{"formula": "HfPd6Ag", "sg": "Cmmm", "case": "Cmmm order", "xc": "PET-OMat-S (machine-learned potential)", "volume [Å3/atom]": 16.0}